Calculations on Ni4Ga3Al (space group Im-3m) with r2SCAN yield a bulk elastic modulus of 178 GPa.
Calculations on Ga2Al4O9 (space group P-3c1) with r2SCAN yield a bulk elastic modulus of 249 GPa.
With r2SCAN, we obtain for MgHf7O6N6 (space group Pa-3) a bulk elastic modulus of 214 GPa.
Calculations on Co3PtO (space group R-3m) with r2SCAN yield a bulk elastic modulus of 170 GPa.
Calculations on Au4La2K (space group I4/mmm, no. 139) with r2SCAN yield a bulk elastic modulus of 35 GPa.
With PBEsol, we obtain for Co2Ni3Pt6 (space group I4/mmm) a bulk elastic modulus of 255 GPa.
Calculations on Ir7As5Te2Se9 (space group P1) with r2SCAN+rVV10 yield a bulk elastic modulus of 138 GPa.
With r2SCAN+rVV10, we obtain for Ra5Sb4Te3 (space group C2/m, no. 12) a bulk elastic modulus of 29 GPa.